First-principles data

Crystal & Symmetry & Method & Energy separation to the next band at the valence band maximum [eV] \\
\hline
Ge$_{2}$ON$_{2}$ & Imm2 & a calculation of effective masses (r²SCAN on HSE06's structure, without spin-orbit coupling) & 0.83 \\